Compound & Case & Method & Remark & Result \\
\hline
dried amorphous SiO$_{2}$ with 1.4 × 10¹⁴ free OH/cm² and strained, exposed surface Si & reaction [C2H6N]* + Ru(tmm)(CO)3 → [C2H6N]Ru(tmm)(CO)2* + CO (Ru(tmm)(CO)3 = tricarbonyl(trimethylenemethane)ruthenium) at a full inhibitor layer of (dimethylamino)trimethylsilane (bound by SiMe3(NMe2) → SiC3H9* + C2H6N*; 0.7 per nm²), 1.45 nm² of surface per supercell & r2SCAN+rVV10 & not checked against measurements; an unconfirmed saddle; one patch of a glass that a learned potential made; the slab has a lower form & transition-state energy referenced to the reactants at infinite separation 1.55 eV; activation energy E$_{a}$ referenced to the adsorbed state 2.30 eV \\
bare TiN(100) slab & reaction Ru(EtCp)(NC4H4) → C11H12NRu* + H* (by C-H scission, on the surface's metal atoms; Ru(EtCp)(NC4H4) = (ethylcyclopentadienyl)(pyrrolyl)ruthenium) at a full inhibitor layer of butanethiol (bound by BuSH → C4H9S* + ½ H2; 5.6 per nm²), less one molecule per cell,, 1.78 nm² supercell, gas pressure 10 Pa & transition-state theory on rev-vdW-DF2//r2SCAN+rVV10 & not checked against measurements; from a constrained structure, not a true saddle; the final products' energy is unknown; the reference layer relaxed to a lower form; with estimated vibrations & log10 of the site-normalised net rate (s⁻¹) at 150 °C, parallel reactions not considered -49.2; log10 of the site-normalised net rate (s⁻¹) at 250 °C, parallel reactions not considered -40.0; log10 of the site-normalised net rate (s⁻¹) at 350 °C, parallel reactions not considered -33.7 \\
clean Cu(111) surface & reaction Al(iBu)3 → Al(iBu)2* + iBu* (Al(iBu)3 = triisobutylaluminium) at a full inhibitor layer of aniline (bound by aniline → C6H6N* + ½ H2; 5.4 per nm²), less one molecule per cell,, 1.48 nm² of surface per supercell & r2SCAN+rVV10 & not checked against measurements; a surface atom is drawn up, over an unknown barrier; from a constrained structure, not a true saddle & transition-state energy referenced to the reactants at infinite separation 1.91 eV; activation energy E$_{a}$ referenced to the adsorbed state 2.57 eV; change in transition-state energy on inhibition, inhibited minus uninhibited, most favourable site on each surface 3.56 eV \\
amorphous HfO2 with 6.7 F per nm² & reaction Hf(MeCp)2Me(OMe) → Hf(MeCp)2(OMe)* + Me* (Hf(MeCp)2Me(OMe) = methoxo(methyl)bis(methylcyclopentadienyl)hafnium), 1.19 nm² cell & ωB97M-V//r2SCAN+rVV10 & not checked against measurements; one patch of a glass that a learned potential made; the slab has a lower form & reaction energy to the adsorbed products relative to the separated reactants (annealed surface) -1.62 eV \\